## HfNbTa6C4 (space group Cm, No. 8)
DFT (LDA) results
remark: doubtful: it includes the strain energy of another functional's geometry
E_mix (ref. NbTa3C2 and HfTa3C2, both C2/m): -5.549 meV/atom